r²SCAN+rVV10 run on clean Pt(111), reaction TiCl4 → TiCl3* + Cl* (dissociative adsorption), 1.07 nm² simulation cell (remark: not checked against measurements; its electronic state is in doubt) finished: adsorption energy before reaction (negative if bound) = -1.90 eV, reaction energy (from the separated reactants to the product) = -1.87 eV
HISS run on missing oxygen atom with 2 added hydrogen atoms near the Si(001)/HfO2 interface, d = 1.1 Å from interface 1 (upper Si(001)/a-HfO2 interface) into amorphous HfO2 (remark: one site in one model; a metastable level in HSE06; the same calculation in HSE06 missed its lab check) finished: transition level above valence band of Si (+1/0) = 0.28 eV
LC-ωPBE-D3(BJ)/SMD//B3LYP-D4 run on wet chemical oxidation of the Ge-S bond in GeS2 (cluster model GeH2(OH)-SGeH3) by aqueous H2O2, 3 further explicit waters, etchant at 1 mol/L, a second alternative to the lowest path found, multistep oxidation (remark: this method missed its lab check; rough, as a constrained structure stands in for a saddle) finished: Gibbs energy barrier at 25 °C (largest rise from the reactants or any minimum reached first) = 188.8 kJ/mol
RPBE on rescaled r²SCAN geometries run on CoSi (space group P213), free-standing 1.75 nm thick (100) film, 32 atomic layers, both faces Co/Si-terminated and cut 0.87 Å above the next Co/Si layer, with 5.2 F atoms/nm² adsorbed in an ordered layer on the top face (remark: this method missed its lab check on elements' work functions) finished: work function (mean of the top and bottom faces) = 5.18 eV
r²SCAN on HSE06 geometries run on 4H-silicon carbide, S incorporated on the Si sublattice, 4H polytype, charge -1, spin 1/2, on the quasi-cubic site of Si, about Cs symmetry, nucleus: C with 3 Si at 1.86 to 1.88 Å and 1 S at 1.92 Å, with the most spin, mean of 2 alike (remark: in a test radical the isotropic part was over 25% off the all-electron value) finished: isotropic ¹³C hyperfine coupling a = 126 MHz, axial ¹³C hyperfine coupling b (A∥ = a + 2b) = 17.4 MHz
r²SCAN run on interfacial Ru in the Ir(111)/Al2O3(0001) coincidence interface (alpha polymorph of Al2O3, Al-terminated), substituting on the most open Ir site, one solute atom per 0.77 nm², matched at 3:1 surface cells, rotated by 30°, Al2O3 strained by -1.1% and -1.1% (remark: not checked against measurements; an idealized interface, with no sites tried inside the Al2O3; the cell's two interfaces act on each other across the thin layer) finished: segregation energy from a substitutional site in bulk Ir (negative if bound) = 0.15 eV
ωB97M-V/SMD//B3LYP-D4 run on Sn(OH)F2-OSn(OH)3 cluster model of SnO2 at the second transition state of tin–oxygen bond scission by HF2⁻ in aqueous medium, 3 further explicit waters, etchant at 1 mol/L, a path on which the metal first binds the new group; at this point: Sn-F forms, Sn-O breaks and H transfer finished: Sn-O Wiberg bond order (bond to the leaving group) = 0.43, intrinsic atomic orbital charge on the central Sn = 2.06 e, intrinsic atomic orbital charge on the leaving O = -0.85 e, Sn-F Wiberg bond order (forming bond) = 0.16
LAK on r²SCAN geometries run on amorphous Ga-Zn oxide (Ga:Zn = 2:1), O atom (bonded to 1 Ga and 2 Zn; 3.18 Å from the defect) at an O vacancy (charge 0; the missing O was bonded to 3 Ga; nearest metals Ga at 1.4 Å, Ga at 1.9 Å, Ga at 2.7 Å, Zn at 3.2 Å and Ga at 3.5 Å) (remark: such values missed their lab check; a learned potential made the glass) finished: quadrupole coupling C_Q of ¹⁷O = 4.66 MHz
HSE06-D3(BJ)//r²SCAN+rVV10 with a ωB97M-V cluster correction run on Ge(100)-(2×1) with mixed SH/H termination, one SH and one H on every dimer, all SH on a common side of the row, etch step (*Ge)2(*GeH)Ge(SH) + HF(g) → (*Ge)2GeF(SH) + *GeH2 (HF breaking the Ge-Ge dimer bond), site Ge coordinated initially by S (2.26 Å) plus Ge (2.45, 2.46, 2.50 Å), 1.28 nm² surface cell (remark: r2SCAN+rVV10 missed its lab check on barriers) finished: activation barrier (from the adsorbed state) = 1.68 eV, transition-state energy (relative to the separated reactants) = 1.27 eV, reverse barrier = 1.70 eV
r²SCAN ΔSCF run on amorphous phase of In-Ga-Zn-O with 2:3:1 cation stoichiometry, In atom (neighbours O at 2.11, 2.12, 2.17, 2.27 and 2.30 Å; H at 1.98 Å; nearest metal In at 3.18 Å; 1.97 Å from the defect) at an O vacancy holding one H (charge +1; as H on metal; the missing O was bonded to 3 In; nearest metals In at 2.0 Å, In at 2.1 Å, In at 2.4 Å, Ga at 3.1 Å and Zn at 3.3 Å) (remark: not checked against measurements; a learned potential made the glass; without the cell's charged background, about 0.2 eV higher per unit of positive charge) finished: core-level In 3d binding-energy shift (relative to its element's mean in the defect-free film) = 0.01 eV
HSE run on wurtzite gallium nitride (space group P6_3mc), Li–Mg complex (Li_Ga–Mg_Ga), total magnetic moment 1 μB for q = -2 and 0 μB for q = -3 (remark: the pair isn't bound at some charges; such barriers missed their lab check, and real ones can be far lower) finished: classical capture barrier from the configuration-coordinate curves (electron capture at charge -2) = 0.06 eV, Marcus capture barrier (electron capture at charge -2) = 0.09 eV, Marcus capture barrier (hole capture at charge -3) = 0.53 eV
harmonic transition-state theory on rev-vdW-DF2 run on SiF* → F* + Si* on Rh(100) (remark: this method missed its lab check on barriers) finished: log10 of the forward rate constant in s⁻¹ (200 °C) = -9.2, log10 of the forward rate constant in s⁻¹ (300 °C) = -5.3, log10 of the forward rate constant in s⁻¹ (400 °C) = -2.6, log10 of the backward rate constant in s⁻¹ (300 °C, per site at unit coverages) = 7.1